melt-quenched amorphous InGaZnO<sub>4</sub> (quench rate 270 K/ps), O atom (bonded to 1 In, 1 Ga and 1 Zn at 1.82 to 2.15 Å), quenched sample no. 2, free of defects by LAK on r2SCAN geometries (remark: such values missed their lab check; a learned potential made the glass; the sign means little, as η is near 1) => ¹⁷O QCC (C_Q) -3.74 MHz